Calculated properties

Crystal & Symmetry & Case & Functional & Result \\
\hline
SrTi2Nb2O6 & No. 65 & substitutional S on the O site (S_O) (3-fold site), 1 in 18 & PBEsol & lattice constant a 5.792 Å; lattice constant b 5.803 Å; lattice constant c 8.127 Å; mean distance from the doped site to its 3 nearest neighbours 2.381 Å; change in volume per atom 3.339 % \\
Nb2Mo6CN7 & No. 156 & - & r2SCAN & lattice constant a 2.882 Å; lattice constant c 22.80 Å \\
YRh2Zn3 & P6/mmm & - & r2SCAN & lattice constant a 5.251 Å; lattice constant c 4.144 Å \\
Hf2Zr2CN & Cmmm & - & r2SCAN & lattice constant a 7.578 Å; lattice constant b 7.708 Å; lattice constant c 3.331 Å; density 9.650 g/cm³; mean distance to the nearest neighbour 2.260 Å; shortest distance between two atoms 2.240 Å \\
wurtz-stannite Ag2CdSiS4 & - & substitutional Nb on the Cd site (Nb_Cd), 1 in 4 & r2SCAN & lattice constant a 7.634 Å; lattice constant b 7.036 Å; lattice constant c 6.580 Å; mean distance from the doped site to its 4 nearest neighbours 2.441 Å; change in volume per atom -0.692 % \\
Ag2Cu2TiS4 & No. 121 & - & r2SCAN & lattice constant a 5.528 Å; lattice constant c 11.69 Å \\
Rh2CuGe & Fm-3m & Fe substituting for Rh, 1 in 16 & r2SCAN & lattice constant a 5.935 Å; mean distance from the doped site to its 8 nearest neighbours 2.593 Å; change in volume per atom 0.137 % \\
calcium pyroniobate & No. 227 & substitutional Cu on the Ca site (Cu_Ca), 1 in 8 & r2SCAN & lattice constant a 10.40 Å; mean distance from the doped site to its 2 nearest neighbours 1.886 Å; change in volume per atom -0.857 % \\